Simulation summary

Cs2LaPu3O12 (C2/m) | r²SCAN | hole effective density of states (Nv) at room temperature 3.2e+20 cm^-3 | energy separation to the next valence band of the same spin 0.01 eV | depth of the opposite-spin valence-band top below the VBM 0.59 eV
vanadium(IV) oxyfluoride (C2, monoclinic) | r2SCAN+U | hole effective density of states (Nv) at room temperature 1.1e+21 cm^-3 | energy separation to the next valence band of the same spin 0.00 eV | depth of the opposite-spin valence-band top below the VBM 0.13 eV
Na2PaU2Se6 (C2/m, monoclinic) | r2SCAN+rVV10 | hole effective density of states (Nv) at room temperature 8.7e+20 cm^-3 | energy separation to the next valence band of the same spin 0.00 eV | depth of the opposite-spin valence-band top below the VBM 2.10 eV
SrTcF6 (R-3) | r²SCAN | hole effective density of states (Nv) at room temperature 2.6e+21 cm^-3 | energy separation to the next valence band of the same spin 0.00 eV | depth of the opposite-spin valence-band top below the VBM 2.46 eV
FeThCl6 (C2/c, monoclinic) | r2SCAN+U+rVV10 | hole effective density of states (Nv) at room temperature 2e+21 cm^-3 | energy separation to the next valence band of the same spin 0.78 eV
α-KMo2O2(PO4)(P2O7) | r2SCAN+U | hole effective density of states (Nv) at room temperature 1e+20 cm^-3 | energy separation to the next valence band of the same spin 0.12 eV | depth of the opposite-spin valence-band top below the VBM 1.23 eV
Cs2Pu2HfSe6 (C2/m, monoclinic) | r2SCAN+rVV10 | hole effective density of states (Nv) at room temperature 2.1e+19 cm^-3 | energy separation to the next valence band of the same spin 0.14 eV | depth of the opposite-spin valence-band top below the VBM 1.26 eV
Cr2Ti3Sb(PO4)6 (P1, triclinic) | r2SCAN+U | hole effective density of states (Nv) at room temperature 1.5e+21 cm^-3 | energy separation to the next valence band of the same spin 0.73 eV | depth of the opposite-spin valence-band top below the VBM 0.01 eV
Rb3Np(PO4)2 (C2/m) | r²SCAN | hole effective density of states (Nv) at room temperature 9.8e+20 cm^-3 | energy separation to the next valence band of the same spin 0.00 eV
Ba2LaWO6 (P21/c, monoclinic) | r2SCAN+U | hole effective density of states (Nv) at room temperature 3.9e+20 cm^-3 | energy separation to the next valence band of the same spin 0.00 eV | depth of the opposite-spin valence-band top below the VBM 2.40 eV
TlSnVF6 (P1, triclinic) | r2SCAN+U | hole effective density of states (Nv) at room temperature 8.1e+20 cm^-3 | energy separation to the next valence band of the same spin 0.04 eV | depth of the opposite-spin valence-band top below the VBM 1.26 eV
Ba2CoNpO6 (Fm-3m) | r2SCAN+U | hole effective density of states (Nv) at room temperature 9.2e+20 cm^-3 | energy separation to the next valence band of the same spin 0.00 eV | depth of the opposite-spin valence-band top below the VBM 0.04 eV
BaMnWO6 (P312, trigonal) | r2SCAN+U | hole effective density of states (Nv) at room temperature 1.2e+20 cm^-3 | energy separation to the next valence band of the same spin 0.27 eV | depth of the opposite-spin valence-band top below the VBM 0.15 eV
Yb(OH)3 (R-3) | r²SCAN | hole effective density of states (Nv) at room temperature 3.4e+20 cm^-3 | energy separation to the next valence band of the same spin 0.00 eV | depth of the opposite-spin valence-band top below the VBM 0.61 eV
K2MoH7 (C2/c, monoclinic) | r²SCAN | hole effective density of states (Nv) at room temperature 5.9e+20 cm^-3 | energy separation to the next valence band of the same spin 0.01 eV | depth of the opposite-spin valence-band top below the VBM 1.71 eV
Li7Ti5O12 (P1, triclinic) | r2SCAN+U | hole effective density of states (Nv) at room temperature 1.3e+20 cm^-3 | energy separation to the next valence band of the same spin 0.33 eV
C8H6EuNO8 (P-1, triclinic) | r2SCAN+rVV10 | hole effective density of states (Nv) at room temperature 3.6e+20 cm^-3 | energy separation to the next valence band of the same spin 0.01 eV | depth of the opposite-spin valence-band top below the VBM 0.16 eV
Ba2GdPaO6 (Fm-3m) | r²SCAN | hole effective density of states (Nv) at room temperature 2.1e+20 cm^-3 | energy separation to the next valence band of the same spin 0.00 eV | depth of the opposite-spin valence-band top below the VBM 0.39 eV
CoPa2S6 (P21/c, monoclinic) | r²SCAN | hole effective density of states (Nv) at room temperature 9.6e+19 cm^-3 | energy separation to the next valence band of the same spin 0.00 eV | depth of the opposite-spin valence-band top below the VBM 0.05 eV
Rb2CoCrS4 (Fddd, orthorhombic) | r2SCAN+rVV10 | hole effective density of states (Nv) at room temperature 6.2e+20 cm^-3 | energy separation to the next valence band of the same spin 0.00 eV | depth of the opposite-spin valence-band top below the VBM 0.73 eV
Li2AgUCl8 (P-1, triclinic) | r2SCAN+U | hole effective density of states (Nv) at room temperature 4.1e+20 cm^-3 | energy separation to the next valence band of the same spin 0.58 eV | depth of the opposite-spin valence-band top below the VBM 0.00 eV
CaU(PO4)2 (Pnma, orthorhombic) | r2SCAN+U | hole effective density of states (Nv) at room temperature 2.6e+21 cm^-3 | energy separation to the next valence band of the same spin 0.00 eV | depth of the opposite-spin valence-band top below the VBM 1.52 eV
Ba4SrRu3O12 (P63mc, hexagonal) | r²SCAN | hole effective density of states (Nv) at room temperature 1.5e+20 cm^-3 | energy separation to the next valence band of the same spin 0.00 eV | depth of the opposite-spin valence-band top below the VBM 0.20 eV
BaMo2(P2O7)2 (C2/c, monoclinic) | r2SCAN+U | hole effective density of states (Nv) at room temperature 4.3e+20 cm^-3 | energy separation to the next valence band of the same spin 0.00 eV | depth of the opposite-spin valence-band top below the VBM 0.33 eV
MgMoF6 (R-3, rhombohedral) | r2SCAN+U | hole effective density of states (Nv) at room temperature 2.4e+21 cm^-3 | energy separation to the next valence band of the same spin 0.00 eV | depth of the opposite-spin valence-band top below the VBM 2.96 eV
Mn5Ti(PO4)6 (P1, triclinic) | r2SCAN+U | hole effective density of states (Nv) at room temperature 9e+19 cm^-3 | energy separation to the next valence band of the same spin 0.24 eV | depth of the opposite-spin valence-band top below the VBM 0.15 eV
BiMn2ScO6 (R3, rhombohedral) | r2SCAN+U | hole effective density of states (Nv) at room temperature 5.9e+19 cm^-3 | energy separation to the next valence band of the same spin 0.25 eV | depth of the opposite-spin valence-band top below the VBM 0.93 eV
GaVF6 (R-3, rhombohedral) | r2SCAN+U | hole effective density of states (Nv) at room temperature 1.9e+21 cm^-3 | energy separation to the next valence band of the same spin 0.00 eV
TlTiSn2Cl8 (P-1) | r2SCAN+U+rVV10 | hole effective density of states (Nv) at room temperature 2e+20 cm^-3 | energy separation to the next valence band of the same spin 0.75 eV | depth of the opposite-spin valence-band top below the VBM 0.71 eV
Ac2AgPuO8 (P-1, triclinic) | r²SCAN | hole effective density of states (Nv) at room temperature 7.2e+20 cm^-3 | energy separation to the next valence band of the same spin 0.00 eV | depth of the opposite-spin valence-band top below the VBM 0.01 eV
CsCeSeS (P-6m2, hexagonal) | r2SCAN+rVV10 | hole effective density of states (Nv) at room temperature 2.5e+21 cm^-3 | energy separation to the next valence band of the same spin 0.00 eV | depth of the opposite-spin valence-band top below the VBM 1.77 eV
Ba2EuNbO6 (C2/c, monoclinic) | r²SCAN | hole effective density of states (Nv) at room temperature 2.2e+20 cm^-3 | energy separation to the next valence band of the same spin 0.00 eV | depth of the opposite-spin valence-band top below the VBM 0.72 eV